Computed values

Q: What does PBEsol give for Zn2Cd2La4SbP3O4 (space group Fmm2)?
A: The energy of mixing from La2CdZnSb2O2 and La2CdZnP2O2 in the P-4m2 structure is 13.38 meV/atom.